First-principles data

tetragonal Ti$_{2}$WRh [P4/mmm, no. 123] | DFT-r2SCAN | density of states N(E) averaged over approximately E$_{F}$ ± 0.2 eV: 0.613 states/eV per atom | mean Fermi speed: 4.223 10⁵ m/s
Ti2Ge [P-62m], (10-10) surface, 11.9 Å film | DFT-HSE06 | density of states N(E) averaged over approximately E$_{F}$ ± 0.2 eV: 0.516 states/eV per atom
monoclinic Sr$_{2}$Pt$_{2}$Al$_{3}$ [C2/m, no. 12], (001) slab, d$_{slab}$ = 19.4 Å | DFT-HSE06 | density of states N(E) averaged over approximately E$_{F}$ ± 0.2 eV: 0.324 states/eV per atom
ZrCuGeAs [P4/nmm], (100) surface, 9.2 Å film | DFT-r2SCAN | density of states N(E) averaged over approximately E$_{F}$ ± 0.2 eV: 0.379 states/eV per atom
rhombohedral CoCu$_{6}$Al [R$\bar{3}$m, no. 166], (11$\bar{2}$0) slab, d$_{slab}$ = 10.1 Å | HISS | density of states N(E) averaged over approximately E$_{F}$ ± 0.2 eV: 0.274 states/eV per atom | maximum atom-resolved spin moment: 1.959 Bohr magnetons
cubic Cs$_{2}$NaTiBr$_{6}$ [Fm$\bar{3}$m, no. 225] | DFT (LDA) | density of states N(E) averaged over approximately E$_{F}$ ± 0.2 eV: 0.730 states/eV per atom | spin polarization near the Fermi level: 100 % | maximum atom-resolved spin moment: 0.980 Bohr magnetons
monoclinic Mn$_{2}$TiS$_{4}$ [C2/m, no. 12] | DFT-r2SCAN | density of states N(E) averaged over approximately E$_{F}$ ± 0.2 eV: 0.324 states/eV per atom | spin polarization near the Fermi level: 47.91 % | maximum atom-resolved spin moment: 4.260 Bohr magnetons
tetragonal Hf$_{5}$Ru$_{4}$Co [P4/mmm, no. 123], (101) slab, d$_{slab}$ = 9.4 Å | DFT-PBEsol | density of states N(E) averaged over approximately E$_{F}$ ± 0.2 eV: 0.483 states/eV per atom
BaLaTe2 [R-3m] | DFT-PBEsol | density of states N(E) averaged over approximately E$_{F}$ ± 0.2 eV: 0.503 states/eV per atom | mean Fermi speed: 5.051 10⁵ m/s
tetragonal TiPdNiAu [I$\bar{4}$m2, no. 119] | DFT-r2SCAN | density of states N(E) averaged over approximately E$_{F}$ ± 0.2 eV: 0.379 states/eV per atom | mean Fermi speed: 4.663 10⁵ m/s
monoclinic HfNb$_{2}$Mo$_{8}$ [C2/m, no. 12], (100) slab, d$_{slab}$ = 7.8 Å | DFT-PBEsol | density of states N(E) averaged over approximately E$_{F}$ ± 0.2 eV: 1.016 states/eV per atom
hexagonal SrAuAg [P$\bar{6}$m2, no. 187] | DFT-HSE06 | density of states N(E) averaged over approximately E$_{F}$ ± 0.2 eV: 0.275 states/eV per atom | mean Fermi speed: 9.643 10⁵ m/s
MgRuGa, (110)-oriented slab, approx. thickness 14 Å, Sn instead of the outermost Ga | HISS | density of states N(E) averaged over approximately E$_{F}$ ± 0.2 eV: 0.401 states/eV per atom
tetragonal SrCu$_{4}$Ga$_{4}$ [I4/m, no. 87], (100) slab, d$_{slab}$ = 8.3 Å | DFT-PBEsol (remark: doubtful) | density of states N(E) averaged over approximately E$_{F}$ ± 0.2 eV: 0.269 states/eV per atom
Cr4Rh4Ni5 [I4/m], (110) surface, 19.4 Å film | DFT-PBEsol (remark: doubtful) | density of states N(E) averaged over approximately E$_{F}$ ± 0.2 eV: 1.324 states/eV per atom | spin polarization near the Fermi level: 10.03 % | maximum atom-resolved spin moment: 2.549 Bohr magnetons
tetragonal HfTiNbPd [P4mm, no. 99] | DFT-r2SCAN | density of states N(E) averaged over approximately E$_{F}$ ± 0.2 eV: 0.845 states/eV per atom | mean Fermi speed: 3.996 10⁵ m/s
Ba3Au, (11-20) film, about 14 Å thick, with Ag for the outermost Au | DFT-r2SCAN | density of states N(E) averaged over approximately E$_{F}$ ± 0.2 eV: 1.316 states/eV per atom
YNi4ZnSn2 [R-3m] | DFT-r2SCAN | density of states N(E) averaged over approximately E$_{F}$ ± 0.2 eV: 0.549 states/eV per atom
orthorhombic Pd$_{3}$In [Pmmn, no. 59] | mBEEF | density of states N(E) averaged over approximately E$_{F}$ ± 0.2 eV: 0.401 states/eV per atom
Nb4AlGeC2 [P-6m2], (11-20) surface, 7.9 Å film | r²SCAN+D3(BJ)-ATM | density of states N(E) averaged over approximately E$_{F}$ ± 0.2 eV: 0.572 states/eV per atom
MgZrRhZn [F-43m] | r²SCAN-L | density of states N(E) averaged over approximately E$_{F}$ ± 0.2 eV: 0.691 states/eV per atom | mean Fermi speed: 4.173 10⁵ m/s
tetragonal HoAu$_{2}$ [I4/mmm, no. 139], (001) slab, d$_{slab}$ = 4.5 Å | DFT-r2SCAN (remark: doubtful) | density of states N(E) averaged over approximately E$_{F}$ ± 0.2 eV: 2.012 states/eV per atom
SrAu2AgGe [Imm2], (010) surface, 9.0 Å film | DFT-HSE06 | density of states N(E) averaged over approximately E$_{F}$ ± 0.2 eV: 0.334 states/eV per atom
orthorhombic PdZn$_{5}$ [Amm2, no. 38], (010) slab, d$_{slab}$ = 5.6 Å | DFT-PBEsol (remark: doubtful) | density of states N(E) averaged over approximately E$_{F}$ ± 0.2 eV: 0.403 states/eV per atom
rhombohedral LaIrAl$_{2}$ [R3m, no. 160], (11$\bar{2}$0) slab, d$_{slab}$ = 10.9 Å | DFT-PBEsol | density of states N(E) averaged over approximately E$_{F}$ ± 0.2 eV: 0.573 states/eV per atom
Sr8RhAu2 [C2/m], (110) surface, 7.6 Å film | DFT-PBEsol | density of states N(E) averaged over approximately E$_{F}$ ± 0.2 eV: 0.589 states/eV per atom
tetragonal Fe$_{4}$Rh$_{5}$Zn [P4/mmm, no. 123], (110) slab, d$_{slab}$ = 4.2 Å | DFT-r2SCAN | density of states N(E) averaged over approximately E$_{F}$ ± 0.2 eV: 0.552 states/eV per atom | spin polarization near the Fermi level: -53.93 % | maximum atom-resolved spin moment: 3.481 Bohr magnetons
Zr3Ir2PdAl3 [P-62m], (10-10) surface, 12.3 Å film | r²SCAN+SOC | density of states N(E) averaged over approximately E$_{F}$ ± 0.2 eV: 0.610 states/eV per atom
ZrNbCGe [P-3m1], (11-20) surface, 8.1 Å film | SCAN+rVV10 | density of states N(E) averaged over approximately E$_{F}$ ± 0.2 eV: 0.502 states/eV per atom
tetragonal Ta$_{2}$W$_{2}$VC$_{5}$ [I4/mmm, no. 139], (110) slab, d$_{slab}$ = 8.7 Å | DFT-PBEsol | density of states N(E) averaged over approximately E$_{F}$ ± 0.2 eV: 0.499 states/eV per atom
tetragonal RuPtNi$_{2}$Al$_{4}$ [P4mm, no. 99] | DFT-PBEsol | density of states N(E) averaged over approximately E$_{F}$ ± 0.2 eV: 0.429 states/eV per atom | G$_{H}$: 75.31 GPa | isotropic Young's modulus in the Voigt–Reuss–Hill (VRH) scheme: 199.6 GPa | elastic stiffness constant C$_{11}$: 240.6 GPa | elastic stiffness constant C$_{12}$: 154.9 GPa | elastic stiffness constant C$_{13}$: 167.9 GPa
tetragonal NiCu$_{2}$Si [I$\bar{4}$m2, no. 119], (100) slab, d$_{slab}$ = 5.4 Å | DFT-HSE06 (remark: doubtful) | density of states N(E) averaged over approximately E$_{F}$ ± 0.2 eV: 0.383 states/eV per atom